Computed values

With DFT-PBEsol, we obtain for orthorhombic Al$_2$B$_3$N$_5$ (#44) a lowest optical phonon frequency at Γ (imaginary shown as negative) of 246.0 1/cm, a mean κ$_{lat}$ (T = 300 K) of 102.7 W/(m·K) and an isotropic average of the lattice thermal conductivity tensor at room temperature in the absence of isotopic disorder of 106.4 W/(m·K).

With DFT-HSE06, we obtain for cubic NaCdP (#216) a calculated lowest direct bandgap of 0.889 eV.

With DFT-PBEsol, we obtain for tetragonal MgYNO (#123) a bulk elastic modulus of 158 GPa.

Calculations on rhombohedral Sr$_2$Ir$_3$Ge (#166) with SevenNet-l3i5 (machine-learned potential) yield an elastic constant C$_{44}$ of 36.17 GPa, an isotropic Poisson ratio (VRH) of 0.335, a polycrystalline longitudinal elastic wave velocity v$_l$ of 3.888 km s⁻¹, a S-wave velocity of the polycrystalline material of 1.937 km s⁻¹ and a θ$_D$ from the mean sound velocity of 240.3 K.

With PET-OMat-S (machine-learned potential), we obtain for hexagonal Ni$_3$Ge (#194) (-1.2% uniaxial strain along [1-100]) (remark: without LO-TO splitting) a top zone-centre optical mode of 294 1/cm.

Calculations on tetragonal ordered Ga$_{0.5}$Al$_{0.5}$N (#123) with WC (remark: without LO-TO splitting) yield a top zone-centre optical mode of 657 1/cm.

Experiment gives unstrained CdS (sphalerite, F-43m) a band gap of 2.42 eV (298 K). Calculations on zincblende CdS (#216) (+4.5% shear strain between [110] and [001]) with DFT-HSE06 yield a calculated E$_{gap}$ of 2.03 eV.

With DFT-PBEsol, we obtain for trigonal LaPtSbO$_6$ (#149) (-0.8% biaxial strain in the (0001) plane) a lowest optical phonon frequency at Γ (imaginary shown as negative) of 120.1 1/cm, a one-third of the trace of the high-frequency dielectric tensor of 4.944, an orientationally averaged refractive index in the long-wavelength limit of 2.224 and a signed birefringence (n$_ε$ − n$_ω$) of -0.210.